DFT results

At the r²SCAN ΔSCF on r²SCAN+rVV10 geometries level, an N atom (in a molecule with no bond to the surface; bonded to 2 H and C; accepting an H bond from O) of intact adsorbed aniline on amorphous SiO2 with 4.1 OH per nm² (coverage 0.69 per nm²) (remark: not checked against measurements; one small patch, and a learned potential made the glass; the surface is metastable, as it has a lower form) shows a N 1s binding energy minus that of N bonded to 2 H and C in gas-phase aniline of 0.02 eV, an initial-state part of the N 1s shift (relative to N bonded to 2 H and C in gaseous aniline) of 0.95 eV and a final-state (screening) part of the N 1s shift (relative to N bonded to 2 H and C in gaseous aniline) of -0.93 eV.